1. fcc scandium(II) hydride: the relaxation of a second structure type (r2SCAN) computed functional's gap in the rutile form 0.00 eV